G₀W₀@r²SCAN, with the vacuum from r²SCAN gives the (001) surface of SrBe2N2 (I4/mcm) (remark: about 2.5 eV more on a face of like energy) an ionisation energy by G0W0 of 2.48 eV and an electron affinity by G0W0 of -1.09 eV.
band alignment in G0W0 (on r²SCAN's bands) predicts that the Ga8La16AsN23 (10-1) surface (P2, #3) (remark: from the mean of two faces 0.4 eV apart) has an ionisation energy by G0W0 of 4.26 eV and an electron affinity by G0W0 at the most stable face of 2.18 eV.